{"formula": "wz-AlN with a cation-site B concentration of 16.7%", "case": "(0001) film at 0% biaxial strain, one quasi-random Al40B8N48 cell", "xc": "r²SCAN+rVV10", "remark": "this method missed its lab check", "electromechanical coupling kt² [%]": 3.7}
{"formula": "wz-ZnO with a cation-site Mg concentration of 16.7%", "case": "(0001) film at -1% biaxial strain, one quasi-random Zn40Mg8O48 cell", "xc": "r²SCAN", "remark": "not checked against measurements", "electromechanical coupling kt² [%]": 7.3}
{"formula": "wurtzite AlN co-doped with Ca (12.5% of cation sites) and Si (12.5% of cation sites)", "case": "stress-free, one quasi-random Al36Ca6Si6N48 cell", "xc": "LDA", "remark": "the same calculation in r2SCAN+rVV10 missed its lab check", "electromechanical coupling kt² [%]": 8.1}
{"formula": "wurtzite AlN co-doped with Sr (4.17% of cation sites) and Ge (4.17% of cation sites)", "case": "stress-free, one quasi-random Al44Sr2Ge2N48 cell", "xc": "HSE", "remark": "the same calculation in r2SCAN+rVV10 missed its lab check", "electromechanical coupling kt² [%]": 6.6}
{"formula": "wurtzite AlN with Ga on 66.7% of the cation sites", "case": "stress-free, one quasi-random Ga32Al16N48 cell", "xc": "r²SCAN+rVV10", "remark": "this method missed its lab check", "electromechanical coupling kt² [%]": 2.5}
{"formula": "wurtzite GaN with Hf on 18.8% of the cation sites and compensating vacancies on 6.25% of the cation sites", "case": "stress-free, one quasi-random Ga36Hf9N48 cell", "xc": "r²SCAN+rVV10", "remark": "not checked against measurements; functionals disagree widely", "electromechanical coupling kt² [%]": 4.4}
{"formula": "wurtzite AlN co-doped with Mg (16.7% of cation sites) and Ta (8.33% of cation sites)", "case": "(0001) film at -2% biaxial strain, one quasi-random Al36Mg8Ta4N48 cell", "xc": "r²SCAN+rVV10", "remark": "this method missed its lab check", "electromechanical coupling kt² [%]": 5.8}
{"formula": "wurtzite GaN with Gd on 33.3% of the cation sites", "case": "(0001) film at -2% biaxial strain, one quasi-random Ga32Gd16N48 cell", "xc": "r²SCAN+rVV10", "remark": "not checked against measurements", "electromechanical coupling kt² [%]": 3.1}
{"formula": "wurtzite AlN co-doped with Mg (12.5% of cation sites) and Ti (12.5% of cation sites)", "case": "stress-free, one quasi-random Al36Mg6Ti6N48 cell", "xc": "GGA-PBEsol", "remark": "the same calculation in r2SCAN+rVV10 missed its lab check", "electromechanical coupling kt² [%]": 13.4}
{"formula": "wz-Al0.75Sc0.25N with a cation-site La concentration of 16.7%", "case": "(0001) film at 0% biaxial strain, one quasi-random Al28Sc12La8N48 cell", "xc": "LDA", "remark": "the same calculation in r2SCAN+rVV10 missed its lab check", "electromechanical coupling kt² [%]": 14.7}
{"formula": "wurtzite AlN doped with In (16.7% of all cation sites), with the dopants filling adjacent c-planes in sequence", "case": "stress-free, Al40In8N48 cell", "xc": "HSE", "remark": "the same calculation in r2SCAN+rVV10 missed its lab check", "electromechanical coupling kt² [%]": 5.3}
{"formula": "wurtzite AlN co-doped with Mg (12.5% of cation sites) and W (4.17% of cation sites)", "case": "stress-free, one quasi-random Al40Mg6W2N48 cell", "xc": "HSE", "remark": "the same calculation in r2SCAN+rVV10 missed its lab check", "electromechanical coupling kt² [%]": 10.8}
{"formula": "wurtzite GaN with Ti on 18.8% of the cation sites and compensating vacancies on 6.25% of the cation sites", "case": "stress-free, one quasi-random Ga36Ti9N48 cell", "xc": "r²SCAN+rVV10", "remark": "not checked against measurements", "electromechanical coupling kt² [%]": 3.4}
{"formula": "wurtzite ZnO doped with Mg (25% of all cation sites), with the dopants filling adjacent c-planes in sequence", "case": "stress-free, Zn36Mg12O48 cell", "xc": "GGA-PBEsol", "remark": "not checked against measurements", "electromechanical coupling kt² [%]": 10.4}
{"formula": "wurtzite ZnO alloyed with Mg at 50% of cation sites, where Mg-containing and Mg-free basal cation planes alternate", "case": "stress-free, Zn24Mg24O48 cell", "xc": "r²SCAN+rVV10", "remark": "not checked against measurements", "electromechanical coupling kt² [%]": 17.0}
{"formula": "wz-Ga0.75Sc0.25N with a cation-site Lu concentration of 12.5%", "case": "stress-free, one quasi-random Ga30Sc12Lu6N48 cell", "xc": "HSE", "remark": "not checked against measurements", "electromechanical coupling kt² [%]": 15.2}
{"formula": "wurtzite AlN with Lu on 33.3% of the cation sites", "case": "(0001) film at -1% biaxial strain, one quasi-random Al32Lu16N48 cell", "xc": "r²SCAN", "remark": "the same calculation in r2SCAN+rVV10 missed its lab check", "electromechanical coupling kt² [%]": 11.4}
{"formula": "wurtzite GaN with In on 33.3% of the cation sites", "case": "(0001) film at +2% biaxial strain, one quasi-random Ga32In16N48 cell", "xc": "GGA-PBEsol", "remark": "not checked against measurements", "electromechanical coupling kt² [%]": 4.2}
{"formula": "wurtzite Al0.75Sc0.25N with Si on 12.5% of the cation sites and compensating vacancies on 4.17% of the cation sites", "case": "stress-free, one quasi-random Al28Sc12Si6N48 cell", "xc": "r²SCAN+rVV10", "remark": "this method missed its lab check", "electromechanical coupling kt² [%]": 14.4}
{"formula": "wurtzite GaN co-doped with Be (12.5% of cation sites) and Sn (12.5% of cation sites)", "case": "stress-free, one quasi-random Ga36Be6Sn6N48 cell", "xc": "GGA-PBEsol", "remark": "not checked against measurements", "electromechanical coupling kt² [%]": 1.9}
{"formula": "wurtzite GaN with Sc on 25% of the cation sites", "case": "(0001) film at 0% biaxial strain, one quasi-random Ga36Sc12N48 cell", "xc": "LDA", "remark": "not checked against measurements", "electromechanical coupling kt² [%]": 7.6}
{"formula": "wz-GaN with a cation-site B concentration of 25%", "case": "stress-free, one quasi-random Ga36B12N48 cell", "xc": "HSE", "remark": "not checked against measurements", "electromechanical coupling kt² [%]": 0.0}
{"formula": "wurtzite AlN co-doped with Sr (25% of cation sites) and Ti (25% of cation sites)", "case": "stress-free, one quasi-random Al24Sr12Ti12N48 cell", "xc": "GGA-PBEsol", "remark": "the same calculation in r2SCAN+rVV10 missed its lab check", "electromechanical coupling kt² [%]": 10.2}
{"formula": "wurtzite AlN co-doped with Zn (33.3% of cation sites) and Ta (16.7% of cation sites)", "case": "stress-free, one quasi-random Al24Zn16Ta8N48 cell", "xc": "LDA", "remark": "the same calculation in r2SCAN+rVV10 missed its lab check; linear only in small strains", "electromechanical coupling kt² [%]": 14.9}